Relaxed structures from a DFT study of K on Al's site in InAl3As4 (P-43m)

They can include metastable forms and reference structures, such as a clean host or a free molecule. Learned potentials proposed many of the starting structures, and made any amorphous part.

A periodic cell (Al17As24In6K, charge -1, net moment 1 μB), relaxed in HSE06:
48
Lattice="-5.7807 -5.7807 5.7807 -5.7807 5.7807 5.7807 -5.7807 0 -11.5614" pbc="T T T"
As -7.269 -1.503 -10.023
Al -8.692 -0.079 -8.57
As -10.036 4.217 -7.291
As -10.055 -1.624 -7.207
As -7.396 1.348 -7.175
In -11.474 0.082 -5.861
In -5.779 -0.044 -5.766
Al -8.685 2.769 -5.755
Al -8.599 -3.015 -5.716
As -9.909 -4.394 -4.268
As -7.26 -1.541 -4.232
As -10.058 1.462 -4.183
K -11.902 -2.501 -3.212
Al -2.879 -0.026 -2.875
Al -11.556 2.874 -2.868
Al -5.781 -2.901 -2.847
Al -8.587 -0.012 -2.794
As -7.28 -4.301 -1.494
As -4.261 -1.518 -1.477
As -13.004 1.455 -1.504
As -7.209 1.549 -1.486
As -10.032 4.262 -1.51
As -9.857 -1.466 -1.394
Al -8.602 -2.875 0.048
In -11.464 -0.056 0.005
In -5.777 -0.018 0.02
Al -8.667 2.885 -0.005
In -17.24 -0.03 0.059
As -13.027 -1.583 1.449
As -10.005 -4.316 1.494
As -10.059 1.539 1.53
As -4.256 1.462 1.539
As -7.272 4.274 1.495
As -7.262 -1.487 1.581
Al -11.54 -2.927 2.815
Al -14.375 -0.078 2.852
Al -8.671 0.036 2.887
Al -5.761 2.905 2.851
Al -5.845 -2.876 2.977
As -10.109 -1.494 4.19
As -7.28 1.566 4.249
As -7.277 -4.341 4.333
Al -8.808 -2.953 5.672
In -11.554 -0.001 5.773
Al -8.653 2.912 5.821
As -7.888 -0.947 6.725
As -10.151 1.594 7.3
Al -8.813 0.125 8.728

A periodic cell (Al17As24In6K), relaxed in HSE06:
48
Lattice="-5.7807 -5.7807 5.7807 -5.7807 5.7807 5.7807 -5.7807 0 -11.5614" pbc="T T T"
Al -8.672 -0.053 -8.61
As -7.326 1.476 -7.347
As -10.023 -1.616 -7.246
In -5.833 -0.005 -5.875
Al -8.695 2.747 -5.839
Al -8.633 -3.031 -5.743
As -7.248 -1.55 -4.298
As -13.065 4.263 -4.264
As -10 -4.311 -4.243
As -10.082 1.446 -4.247
Al -5.774 -2.879 -2.859
K -11.537 -2.092 -2.905
Al -2.885 -0.037 -2.901
Al -8.5 0.069 -2.938
Al -11.556 2.876 -2.903
As -13.028 1.446 -1.558
As -7.277 -4.324 -1.545
As -4.262 -1.517 -1.49
As -7.196 1.565 -1.511
As -10.046 4.261 -1.539
As -9.512 -1.104 -1.033
In -5.775 -0.021 0.005
Al -8.674 2.896 -0.035
Al -8.524 -3.003 0.107
In -17.278 -0.005 0.066
In -11.597 0.026 0.096
As -13.086 -1.615 1.445
As -10.05 -4.353 1.463
As -10.045 1.548 1.528
As -4.275 1.452 1.526
As -7.285 4.267 1.469
As -7.238 -1.502 1.575
Al -11.521 -2.903 2.795
Al -14.437 -0.054 2.809
Al -5.775 2.901 2.838
Al -8.665 0.017 2.881
Al -5.808 -2.903 2.964
As -10.088 -1.505 4.185
As -7.285 1.549 4.234
As -7.281 -4.351 4.295
As -4.298 4.227 4.277
Al -8.807 -3.007 5.658
In -11.554 -0.021 5.75
In -5.732 0.023 5.663
Al -8.658 2.893 5.8
As -7.809 -1.115 6.802
As -10.135 1.56 7.272
Al -8.828 0.065 8.696

A periodic cell (Al17As24In6K, charge +2, net moment 2 μB), relaxed in HSE06:
48
Lattice="-5.7807 -5.7807 5.7807 -5.7807 5.7807 5.7807 -5.7807 0 -11.5614" pbc="T T T"
As -7.652 1.134 -6.956
Al -8.571 -2.868 -5.827
In -5.682 -0.062 -5.739
Al -8.788 2.903 -5.707
As -9.757 -4.554 -4.521
As -7.259 -1.523 -4.251
As -10.106 1.479 -4.216
Al -2.888 -0.036 -2.894
Al -8.533 0.103 -2.924
Al -11.574 2.902 -2.881
K -11.682 -2.751 -2.814
As -7.265 -4.29 -1.506
As -4.268 -1.512 -1.502
As -13.037 1.48 -1.539
As -7.21 1.558 -1.485
As -10.034 4.25 -1.523
As -9.642 -1.187 -1.175
In -5.759 -0.013 -0.008
Al -8.654 2.893 -0.004
Al -8.537 -2.948 0.097
In -11.581 0.051 0.057
As -10.021 -4.289 1.508
As -13.033 -1.565 1.464
As -10.037 1.541 1.518
As -4.276 1.504 1.508
As -7.283 4.28 1.488
As -7.247 -1.459 1.554
Al -11.528 -2.9 2.85
Al -3.007 -0.112 2.846
Al -5.834 -2.906 2.91
Al -14.345 -0.089 2.929
Al -8.665 0.028 2.888
Al -11.542 2.882 2.924
Al -5.798 2.894 2.852
As -10.094 -1.474 4.195
As -4.284 4.253 4.248
As -7.317 -4.293 4.268
As -4.323 -1.591 4.303
As -7.291 1.543 4.256
Al -8.799 -2.938 5.666
In -5.736 0.048 5.712
In -5.844 5.735 5.742
In -11.552 -0.02 5.773
Al -8.677 2.893 5.781
As -7.701 -1.156 6.914
As -10.128 1.566 7.263
As -7.296 4.257 7.296
Al -8.803 0.108 8.693

A periodic cell (Al17As24In6K, charge +4), relaxed in HSE06 with forces of up to 0.14 eV/Å left:
48
Lattice="-5.7807 -5.7807 5.7807 -5.7807 5.7807 5.7807 -5.7807 0 -11.5614" pbc="T T T"
As -7.292 -1.438 -9.984
Al -8.799 -0.209 -8.515
As -10.037 4.291 -7.087
As -7.653 0.717 -6.444
In -5.184 0.134 -5.92
In -11.514 0.05 -5.793
Al -8.724 -2.839 -5.745
In -11.518 -5.612 -5.538
Al -8.815 2.791 -5.473
As -7.363 -1.122 -4.659
As -10.268 1.491 -4.052
As -9.904 -3.928 -3.877
Al -5.77 2.851 -2.96
Al -8.649 0.037 -2.93
Al -2.77 -0.026 -2.877
Al -11.685 2.959 -2.762
K -12.76 -2.973 -2.698
As -9.865 -1.84 -1.852
As -4.213 -1.477 -1.551
As -9.859 4.21 -1.643
As -7.195 1.454 -1.537
As -13.112 1.503 -1.409
In -11.511 -0.196 -0.236
Al -8.49 -2.903 -0.084
Al -8.524 2.878 -0.061
In -5.657 0.033 0.018
As -10.007 1.423 1.263
As -12.999 -1.524 1.432
As -7.262 -1.424 1.436
As -7.191 4.272 1.496
As -9.825 -4.168 1.566
As -4.182 1.528 1.665
Al -8.682 0.026 2.818
Al -11.336 2.867 2.763
Al -5.968 -2.908 2.866
Al -14.259 0.052 2.869
Al -5.743 2.944 2.97
As -10.084 -1.49 4.157
As -12.87 1.567 4.18
As -4.47 -1.664 4.303
As -7.354 1.542 4.268
As -7.272 -4.293 4.372
Al -8.814 -2.918 5.686
In -11.478 0.007 5.741
Al -8.651 2.953 5.808
As -7.878 -0.935 6.829
As -10.121 1.617 7.279
Al -8.865 0.176 8.807

A periodic cell (Al17As24In6K, charge +1, net moment 3 μB), relaxed in HSE06:
48
Lattice="-5.7807 -5.7807 5.7807 -5.7807 5.7807 5.7807 -5.7807 0 -11.5614" pbc="T T T"
As -10.055 4.261 -7.282
As -10.068 -1.642 -7.249
As -7.69 1.026 -6.872
In -5.625 -0.104 -5.753
In -11.453 -5.717 -5.692
Al -8.663 -2.995 -5.708
Al -8.805 2.864 -5.679
As -7.235 -1.554 -4.284
As -13.022 4.271 -4.296
As -10.122 1.458 -4.18
As -10.048 -4.206 -4.145
Al -2.851 -0.039 -2.896
Al -8.506 0.062 -2.943
Al -11.599 2.89 -2.849
K -12.085 -2.524 -2.518
As -9.983 4.239 -1.569
As -4.235 -1.518 -1.507
As -13.065 1.474 -1.501
As -7.184 1.541 -1.514
As -9.639 -1.249 -1.237
In -11.542 0.034 0.039
In -5.731 -0.016 -0.009
Al -8.626 2.883 -0.032
Al -8.506 -2.966 0.058
As -13.048 -1.552 1.45
As -9.99 -4.293 1.497
As -7.231 -1.479 1.537
As -10.015 1.538 1.507
As -4.247 1.492 1.524
As -7.254 4.267 1.474
Al -11.528 -2.893 2.815
Al -14.424 0.006 2.81
Al -5.838 -2.915 2.926
Al -2.981 -0.162 2.851
Al -8.643 0.017 2.872
Al -11.526 2.881 2.918
Al -5.769 2.903 2.865
As -10.07 -1.499 4.181
As -13.02 1.458 4.242
As -7.263 1.529 4.247
As -7.266 -4.345 4.299
Al -8.767 -2.965 5.652
In -5.697 0.023 5.697
In -11.524 -0.025 5.755
Al -8.635 2.893 5.781
As -7.733 -1.107 6.843
As -10.119 1.577 7.259
Al -8.805 0.111 8.69

A periodic cell (Al17As24In6K, charge +3, net moment 1 μB), relaxed in HSE06 with forces of up to 0.13 eV/Å left:
48
Lattice="-5.7807 -5.7807 5.7807 -5.7807 5.7807 5.7807 -5.7807 0 -11.5614" pbc="T T T"
As -7.308 -1.441 -9.997
Al -8.815 -0.225 -8.511
As -10.031 4.293 -7.114
As -7.661 0.694 -6.427
In -5.191 0.127 -5.906
Al -8.732 -2.85 -5.755
In -11.528 -5.635 -5.571
Al -8.829 2.792 -5.48
As -7.382 -1.133 -4.644
As -10.275 1.488 -4.066
As -9.911 -3.969 -3.911
Al -2.773 -0.023 -2.878
Al -8.656 0.058 -2.924
Al -11.695 2.955 -2.777
K -12.723 -3.032 -2.653
As -9.858 -1.808 -1.814
As -9.873 4.206 -1.641
As -4.219 -1.475 -1.55
As -7.187 1.464 -1.537
As -13.119 1.5 -1.418
In -11.512 -0.18 -0.232
Al -8.483 -2.906 -0.071
Al -8.531 2.877 -0.059
In -5.657 0.035 0.03
As -10.009 1.428 1.281
As -13.012 -1.523 1.421
As -7.279 -1.413 1.446
As -7.204 4.309 1.452
As -9.835 -4.163 1.571
As -4.186 1.523 1.665
Al -11.548 -2.895 2.827
Al -8.671 0.04 2.847
Al -11.346 2.876 2.77
Al -5.952 -2.896 2.859
Al -14.265 0.044 2.869
Al -5.765 2.975 2.934
As -10.067 -1.507 4.172
As -12.875 1.563 4.176
As -7.311 1.579 4.23
As -4.487 -1.657 4.329
As -7.274 -4.287 4.36
Al -8.785 -2.907 5.717
In -11.444 0.021 5.745
In -5.772 0.097 5.725
Al -8.655 2.925 5.79
As -7.777 -1.021 6.902
As -10.126 1.625 7.299
Al -8.845 0.155 8.767

A periodic cell (Al17As24In6K, charge -1, net moment 1 μB), relaxed in DD-RSH-CAM with forces of up to 0.11 eV/Å left:
48
Lattice="-5.7807 -5.7807 5.7807 -5.7807 5.7807 5.7807 -5.7807 0 -11.5614" pbc="T T T"
As -10.07 -1.638 -7.253
As -7.675 1.045 -6.838
In -11.426 0.066 -5.839
Al -8.635 -2.986 -5.704
In -5.672 -0.096 -5.709
Al -8.747 2.861 -5.686
As -13.018 4.3 -4.283
As -10.008 -4.249 -4.188
As -7.254 -1.551 -4.216
As -10.078 1.5 -4.146
K -12.324 -2.8 -2.905
Al -2.869 -0.011 -2.893
Al -8.609 -0.018 -2.807
Al -11.59 2.899 -2.838
As -7.277 -4.304 -1.49
As -15.804 -1.53 -1.536
As -9.964 -1.545 -1.547
As -4.242 -1.517 -1.502
As -13.026 1.481 -1.472
As -7.209 1.539 -1.508
As -9.992 4.265 -1.541
Al -8.626 -2.825 -0.025
In -11.419 -0.048 -0.046
In -5.741 -0.003 0
Al -8.639 2.887 -0.012
In -17.193 0.033 0.053
As -13.015 -1.523 1.444
As -9.981 -4.264 1.485
As -7.266 -1.473 1.53
As -10.045 1.545 1.515
As -4.224 1.499 1.515
As -7.255 4.296 1.473
Al -11.552 -2.905 2.807
Al -14.401 -0.003 2.813
Al -5.755 2.918 2.841
Al -5.865 -2.888 2.929
Al -2.951 -0.123 2.916
Al -8.642 0.05 2.874
Al -11.558 2.863 2.938
As -10.085 -1.493 4.163
As -7.231 1.559 4.242
As -7.272 -4.336 4.316
Al -8.753 -2.898 5.662
In -11.508 0.007 5.759
Al -8.623 2.907 5.79
As -7.769 -0.979 6.767
As -10.116 1.607 7.291
Al -8.757 0.132 8.688

A periodic cell (Al17As24In6K, charge -2), relaxed in DD-RSH-CAM:
48
Lattice="-5.7807 -5.7807 5.7807 -5.7807 5.7807 5.7807 -5.7807 0 -11.5614" pbc="T T T"
As -7.416 1.389 -7.318
As -10.066 -1.612 -7.204
Al -8.643 -3.034 -5.762
In -5.886 -0.048 -5.84
Al -8.737 2.741 -5.843
In -11.545 5.732 -5.764
As -9.996 -4.387 -4.317
As -10.117 1.445 -4.272
As -7.301 -1.566 -4.246
Al -2.913 -0.039 -2.905
Al -8.578 0.079 -2.899
Al -11.571 2.859 -2.906
Al -5.798 -2.864 -2.815
K -11.178 -2.434 -2.438
As -13.073 1.45 -1.59
As -7.173 1.622 -1.579
As -7.318 -4.332 -1.537
As -4.296 -1.488 -1.451
As -10.063 4.259 -1.535
As -9.328 -0.827 -0.809
In -5.869 0.002 0.013
In -11.599 0.058 0.047
Al -8.687 2.858 -0.042
Al -8.57 -2.921 0.074
As -10.058 -4.352 1.432
As -13.066 -1.62 1.403
As -4.296 1.458 1.494
As -7.306 4.249 1.473
As -7.203 -1.57 1.627
As -10.099 1.583 1.56
Al -11.475 -2.855 2.782
Al -14.434 -0.086 2.776
Al -8.656 0.026 2.845
Al -2.973 -0.089 2.937
Al -5.78 2.874 2.853
Al -5.775 -2.959 3.007
As -10.045 -1.486 4.192
As -7.281 1.52 4.248
As -4.293 4.231 4.239
As -7.335 -4.351 4.307
Al -8.739 -2.894 5.739
In -11.566 -0.032 5.747
In -5.873 -0.079 5.78
Al -8.682 2.864 5.787
As -7.436 -1.539 7.201
As -10.119 1.513 7.284
As -7.319 4.247 7.296
Al -8.723 -0.05 8.567

A periodic cell (Al17As24In6K, charge -1, net moment 1 μB), relaxed in DD-RSH-CAM:
48
Lattice="-5.7807 -5.7807 5.7807 -5.7807 5.7807 5.7807 -5.7807 0 -11.5614" pbc="T T T"
As -7.269 -1.502 -10.023
Al -8.694 -0.081 -8.571
As -10.037 4.217 -7.291
As -10.052 -1.628 -7.207
As -7.396 1.352 -7.18
In -11.472 0.078 -5.858
In -5.777 -0.041 -5.769
Al -8.687 2.77 -5.756
Al -8.597 -3.015 -5.715
As -9.909 -4.389 -4.261
As -7.26 -1.539 -4.233
As -10.056 1.463 -4.181
K -11.906 -2.494 -3.219
Al -2.879 -0.027 -2.874
Al -11.557 2.874 -2.868
Al -5.782 -2.901 -2.847
Al -8.586 -0.012 -2.793
As -7.28 -4.302 -1.494
As -4.261 -1.519 -1.478
As -13.004 1.455 -1.504
As -7.209 1.55 -1.486
As -10.031 4.261 -1.512
As -9.857 -1.472 -1.398
Al -8.601 -2.877 0.048
In -11.465 -0.057 0.003
In -5.778 -0.019 0.021
Al -8.667 2.885 -0.005
In -17.239 -0.027 0.061
As -13.028 -1.584 1.448
As -10.003 -4.316 1.495
As -10.061 1.539 1.529
As -4.256 1.461 1.54
As -7.272 4.273 1.494
As -7.264 -1.488 1.582
Al -11.54 -2.927 2.814
Al -14.373 -0.079 2.853
Al -8.672 0.038 2.888
Al -5.762 2.905 2.852
Al -5.847 -2.876 2.979
As -10.107 -1.496 4.187
As -7.277 -4.342 4.334
As -7.279 1.565 4.252
Al -8.807 -2.954 5.673
In -11.55 -0.001 5.773
Al -8.653 2.912 5.821
As -7.896 -0.942 6.72
As -10.15 1.597 7.302
Al -8.813 0.124 8.729

A periodic cell (Al17As24In6K), relaxed in DD-RSH-CAM:
48
Lattice="-5.7807 -5.7807 5.7807 -5.7807 5.7807 5.7807 -5.7807 0 -11.5614" pbc="T T T"
Al -8.673 -0.054 -8.61
As -7.324 1.483 -7.356
As -10.02 -1.618 -7.246
In -5.833 -0.001 -5.879
Al -8.696 2.746 -5.841
Al -8.631 -3.032 -5.742
As -7.247 -1.549 -4.299
As -13.065 4.263 -4.264
As -10 -4.305 -4.235
As -10.081 1.447 -4.246
Al -5.774 -2.879 -2.86
K -11.536 -2.082 -2.905
Al -2.885 -0.039 -2.901
Al -8.5 0.068 -2.938
Al -11.556 2.875 -2.903
As -13.029 1.447 -1.559
As -7.277 -4.324 -1.546
As -4.262 -1.518 -1.49
As -7.197 1.567 -1.512
As -10.045 4.26 -1.54
As -9.508 -1.103 -1.032
In -5.777 -0.022 0.005
Al -8.674 2.895 -0.036
Al -8.525 -3.005 0.105
In -17.279 -0.002 0.069
In -11.599 0.022 0.093
As -13.089 -1.618 1.444
As -10.05 -4.354 1.464
As -10.045 1.548 1.526
As -4.275 1.452 1.528
As -7.285 4.267 1.469
As -7.24 -1.504 1.576
Al -11.52 -2.902 2.794
Al -14.436 -0.055 2.81
Al -5.775 2.901 2.839
Al -8.665 0.018 2.881
Al -5.808 -2.902 2.966
As -10.086 -1.507 4.184
As -7.285 1.548 4.236
As -7.282 -4.352 4.294
As -4.299 4.228 4.278
Al -8.806 -3.009 5.659
In -11.551 -0.021 5.75
In -5.731 0.019 5.666
Al -8.658 2.892 5.8
As -7.813 -1.117 6.803
As -10.134 1.562 7.274
Al -8.828 0.063 8.697

A periodic cell (Al17As24In6K, charge +2, net moment 2 μB), relaxed in DD-RSH-CAM:
48
Lattice="-5.7807 -5.7807 5.7807 -5.7807 5.7807 5.7807 -5.7807 0 -11.5614" pbc="T T T"
As -7.653 1.137 -6.96
Al -8.572 -2.87 -5.826
In -5.681 -0.057 -5.744
Al -8.788 2.902 -5.709
As -9.759 -4.547 -4.513
As -7.259 -1.522 -4.253
As -10.105 1.48 -4.214
Al -2.888 -0.037 -2.893
Al -8.534 0.101 -2.925
Al -11.575 2.903 -2.88
K -11.682 -2.75 -2.813
As -7.266 -4.289 -1.507
As -4.267 -1.514 -1.503
As -13.038 1.48 -1.54
As -7.211 1.559 -1.486
As -10.033 4.249 -1.525
As -9.64 -1.19 -1.177
In -5.76 -0.013 -0.008
Al -8.655 2.893 -0.006
Al -8.538 -2.949 0.095
In -11.584 0.047 0.053
As -10.02 -4.289 1.509
As -13.035 -1.566 1.464
As -10.037 1.541 1.517
As -4.274 1.505 1.51
As -7.284 4.279 1.489
As -7.249 -1.459 1.554
Al -11.529 -2.899 2.849
Al -3.007 -0.112 2.847
Al -5.835 -2.906 2.911
Al -14.347 -0.088 2.928
Al -8.665 0.028 2.888
Al -11.543 2.882 2.922
Al -5.797 2.893 2.853
As -10.093 -1.475 4.194
As -4.283 4.253 4.247
As -7.318 -4.294 4.267
As -4.321 -1.595 4.302
As -7.29 1.541 4.258
Al -8.797 -2.938 5.666
In -5.733 0.044 5.717
In -5.842 5.741 5.747
In -11.55 -0.02 5.773
Al -8.675 2.893 5.782
As -7.702 -1.159 6.917
As -10.128 1.568 7.265
As -7.296 4.257 7.296
Al -8.802 0.107 8.693

A periodic cell (Al17As24In6K, charge +4), relaxed in DD-RSH-CAM with forces of up to 0.14 eV/Å left:
48
Lattice="-5.7807 -5.7807 5.7807 -5.7807 5.7807 5.7807 -5.7807 0 -11.5614" pbc="T T T"
As -7.29 -1.436 -9.987
Al -8.798 -0.211 -8.516
As -10.035 4.29 -7.085
As -7.661 0.718 -6.446
In -5.184 0.137 -5.923
In -11.512 0.047 -5.79
Al -8.724 -2.84 -5.742
In -11.51 -5.606 -5.532
Al -8.817 2.791 -5.472
As -7.359 -1.123 -4.658
As -10.267 1.492 -4.046
As -9.907 -3.922 -3.871
Al -5.773 2.851 -2.961
Al -8.649 0.033 -2.929
Al -2.769 -0.027 -2.876
Al -11.688 2.96 -2.76
K -12.765 -2.971 -2.698
As -9.867 -1.847 -1.86
As -4.212 -1.481 -1.554
As -9.858 4.208 -1.647
As -7.195 1.451 -1.537
As -13.113 1.503 -1.406
In -11.507 -0.201 -0.244
Al -8.492 -2.901 -0.087
Al -8.525 2.878 -0.062
In -5.653 0.034 0.02
As -10.009 1.422 1.261
As -13 -1.522 1.43
As -7.265 -1.421 1.435
As -7.191 4.271 1.496
As -9.823 -4.165 1.569
As -4.178 1.53 1.67
Al -8.684 0.027 2.82
Al -11.34 2.871 2.755
Al -5.974 -2.907 2.866
Al -14.26 0.053 2.867
Al -5.742 2.945 2.972
As -10.083 -1.494 4.155
As -12.868 1.57 4.177
As -4.468 -1.67 4.301
As -7.354 1.543 4.267
As -7.271 -4.297 4.373
Al -8.811 -2.92 5.688
In -11.474 0.008 5.742
Al -8.65 2.952 5.81
As -7.884 -0.935 6.828
As -10.121 1.622 7.285
Al -8.864 0.174 8.808

A periodic cell (Al17As24In6K, charge +1, net moment 3 μB), relaxed in DD-RSH-CAM:
48
Lattice="-5.7807 -5.7807 5.7807 -5.7807 5.7807 5.7807 -5.7807 0 -11.5614" pbc="T T T"
As -10.054 4.262 -7.281
As -10.065 -1.645 -7.25
As -7.694 1.025 -6.873
In -11.474 0.02 -5.86
In -5.623 -0.098 -5.758
In -11.453 -5.714 -5.69
Al -8.663 -2.994 -5.707
Al -8.806 2.863 -5.68
As -7.234 -1.55 -4.287
As -13.021 4.271 -4.297
As -10.121 1.46 -4.177
As -10.047 -4.199 -4.137
Al -2.851 -0.04 -2.896
Al -8.506 0.061 -2.943
Al -11.601 2.89 -2.847
K -12.092 -2.522 -2.516
As -9.982 4.237 -1.572
As -4.234 -1.52 -1.507
As -13.067 1.473 -1.499
As -7.184 1.542 -1.515
As -9.64 -1.258 -1.247
In -11.54 0.029 0.034
In -5.732 -0.016 -0.008
Al -8.626 2.882 -0.033
Al -8.508 -2.966 0.056
As -13.051 -1.552 1.448
As -9.989 -4.291 1.499
As -7.233 -1.48 1.537
As -10.015 1.539 1.506
As -4.245 1.493 1.526
As -7.255 4.266 1.474
Al -11.529 -2.892 2.814
Al -14.423 0.006 2.812
Al -5.839 -2.914 2.927
Al -2.98 -0.163 2.851
Al -8.643 0.017 2.872
Al -11.526 2.882 2.917
Al -5.769 2.903 2.867
As -10.068 -1.501 4.179
As -13.019 1.458 4.241
As -7.262 1.527 4.249
As -7.266 -4.346 4.299
Al -8.766 -2.966 5.653
In -11.521 -0.026 5.755
Al -8.634 2.892 5.781
As -7.737 -1.107 6.843
As -10.119 1.579 7.26
Al -8.804 0.11 8.689

A periodic cell (Al17As24In6K, charge +3, net moment 1 μB), relaxed in DD-RSH-CAM with forces of up to 0.12 eV/Å left:
48
Lattice="-5.7807 -5.7807 5.7807 -5.7807 5.7807 5.7807 -5.7807 0 -11.5614" pbc="T T T"
As -7.308 -1.439 -10
Al -8.814 -0.226 -8.51
As -10.03 4.291 -7.113
As -7.667 0.695 -6.428
In -5.189 0.13 -5.909
Al -8.732 -2.851 -5.751
In -11.52 -5.628 -5.565
Al -8.83 2.792 -5.48
As -7.379 -1.134 -4.644
As -10.274 1.49 -4.059
As -9.916 -3.963 -3.903
Al -2.774 -0.024 -2.877
Al -8.655 0.054 -2.923
Al -11.699 2.956 -2.775
K -12.728 -3.03 -2.653
As -9.86 -1.816 -1.822
As -4.219 -1.478 -1.552
As -9.872 4.203 -1.645
As -7.187 1.462 -1.537
As -13.12 1.5 -1.414
In -11.508 -0.186 -0.239
Al -8.485 -2.905 -0.074
Al -8.532 2.877 -0.06
In -5.653 0.036 0.032
As -10.011 1.427 1.279
As -13.012 -1.521 1.419
As -7.281 -1.411 1.445
As -7.204 4.308 1.452
As -9.833 -4.16 1.574
As -4.182 1.526 1.67
Al -11.551 -2.895 2.826
Al -8.673 0.041 2.847
Al -11.35 2.88 2.762
Al -5.956 -2.896 2.859
Al -14.267 0.046 2.867
Al -5.765 2.976 2.936
As -10.066 -1.51 4.171
As -12.874 1.566 4.172
As -7.311 1.577 4.231
As -4.485 -1.663 4.328
As -7.273 -4.291 4.362
Al -8.783 -2.908 5.718
In -11.442 0.022 5.744
In -5.768 0.094 5.728
Al -8.654 2.926 5.79
As -7.781 -1.019 6.901
As -10.125 1.628 7.302
Al -8.844 0.154 8.769

A periodic cell (Al17As24In6K), relaxed in HSE06:
48
Lattice="-5.7807 -5.7807 5.7807 -5.7807 5.7807 5.7807 -5.7807 0 -11.5614" pbc="T T T"
Al -8.68 -0.069 -8.603
As -7.345 1.454 -7.322
As -10.038 -1.622 -7.235
In -5.836 -0.017 -5.862
Al -8.709 2.742 -5.826
Al -8.645 -3.034 -5.73
In -11.505 5.771 -5.702
As -7.257 -1.553 -4.287
As -13.073 4.249 -4.262
As -10.01 -4.316 -4.229
As -10.093 1.433 -4.238
K -11.598 -2.128 -2.901
Al -2.897 -0.05 -2.893
Al -8.516 0.052 -2.925
Al -11.572 2.86 -2.892
Al -5.788 -2.89 -2.849
As -7.283 -4.337 -1.531
As -4.277 -1.523 -1.479
As -13.042 1.431 -1.537
As -7.203 1.55 -1.501
As -10.061 4.243 -1.529
As -9.544 -1.135 -1.04
In -5.782 -0.027 0.016
Al -8.681 2.88 -0.03
Al -8.528 -3.012 0.117
In -11.602 0.018 0.107
As -13.095 -1.615 1.449
As -10.061 -4.36 1.473
As -4.283 1.443 1.537
As -10.059 1.539 1.535
As -7.293 4.259 1.475
As -7.247 -1.507 1.584
Al -11.535 -2.911 2.804
Al -14.451 -0.064 2.824
Al -5.788 2.892 2.847
Al -8.678 0.009 2.886
Al -5.824 -2.908 2.975
As -10.099 -1.515 4.191
As -7.294 1.537 4.246
As -7.291 -4.364 4.304
As -4.314 4.223 4.287
Al -8.817 -3.015 5.665
In -5.743 0.013 5.673
In -11.561 -0.035 5.758
Al -8.674 2.882 5.805
As -7.832 -1.107 6.798
As -10.155 1.552 7.282
Al -8.842 0.061 8.706

A periodic cell (Al17As24In6K, charge -2), relaxed in HSE06:
48
Lattice="-5.7807 -5.7807 5.7807 -5.7807 5.7807 5.7807 -5.7807 0 -11.5614" pbc="T T T"
Al -8.697 -0.096 -8.567
As -10.032 4.224 -7.305
As -10.074 -1.612 -7.185
As -7.366 1.362 -7.219
In -5.79 -0.052 -5.794
Al -8.695 2.75 -5.788
Al -8.611 -3.029 -5.721
As -9.918 -4.411 -4.261
As -13.052 4.258 -4.253
As -7.258 -1.54 -4.25
As -10.057 1.445 -4.205
K -11.932 -2.453 -3.315
Al -5.797 2.827 -2.997
Al -2.87 -0.037 -2.87
Al -11.557 2.851 -2.878
Al -8.614 -0.042 -2.796
As -7.252 -4.32 -1.488
As -4.265 -1.532 -1.475
As -13.008 1.442 -1.497
As -7.22 1.503 -1.491
As -10.034 4.236 -1.51
As -9.883 -1.52 -1.405
In -11.462 -0.075 -0.003
In -17.241 -0.047 0.046
In -5.77 -0.031 0.031
Al -8.653 2.87 -0.004
Al -8.604 -2.904 0.05
As -13.052 -1.593 1.427
As -10.02 -4.352 1.488
As -4.254 1.448 1.535
As -10.059 1.515 1.521
As -7.261 4.299 1.458
As -7.291 -1.478 1.575
Al -5.758 2.926 2.82
Al -14.372 -0.09 2.859
Al -8.681 0.028 2.932
Al -11.56 2.872 2.918
Al -5.865 -2.855 2.982
As -10.145 -1.557 4.15
As -7.24 1.587 4.219
As -7.283 -4.338 4.342
Al -8.786 -2.918 5.702
In -5.754 0.055 5.734
In -11.482 -0.005 5.763
Al -8.655 2.862 5.82
As -8.005 -0.841 6.597
As -10.174 1.612 7.341
Al -8.765 0.082 8.673

A periodic cell (Al17As24In6K, charge -2), relaxed in DD-RSH-CAM:
48
Lattice="-5.7807 -5.7807 5.7807 -5.7807 5.7807 5.7807 -5.7807 0 -11.5614" pbc="T T T"
Al -8.697 -0.096 -8.565
As -10.03 4.221 -7.306
As -10.07 -1.617 -7.185
As -7.362 1.37 -7.228
In -5.788 -0.05 -5.797
Al -8.695 2.75 -5.79
Al -8.611 -3.03 -5.717
As -9.919 -4.403 -4.248
As -7.259 -1.539 -4.249
As -10.054 1.448 -4.201
As -13.055 4.257 -4.25
K -11.939 -2.442 -3.325
Al -5.798 2.826 -3
Al -2.869 -0.038 -2.869
Al -11.559 2.851 -2.877
Al -8.615 -0.044 -2.795
As -7.251 -4.319 -1.49
As -4.26 -1.537 -1.478
As -13.011 1.443 -1.497
As -7.223 1.504 -1.495
As -10.03 4.232 -1.514
As -9.884 -1.531 -1.412
Al -8.602 -2.907 0.049
In -11.46 -0.077 -0.004
In -17.239 -0.044 0.049
In -5.769 -0.033 0.03
Al -8.652 2.869 -0.005
As -13.056 -1.595 1.427
As -10.016 -4.35 1.491
As -4.251 1.448 1.54
As -10.056 1.517 1.524
As -7.263 4.297 1.458
As -7.296 -1.48 1.576
Al -5.758 2.927 2.82
Al -14.37 -0.09 2.861
Al -8.681 0.027 2.934
Al -11.56 2.873 2.917
Al -5.867 -2.853 2.984
As -10.142 -1.564 4.146
As -7.243 1.589 4.216
As -7.285 -4.337 4.341
Al -8.786 -2.921 5.704
In -5.752 0.056 5.734
In -11.476 -0.006 5.764
Al -8.654 2.861 5.821
As -8.017 -0.834 6.591
As -10.171 1.616 7.347
Al -8.766 0.081 8.677
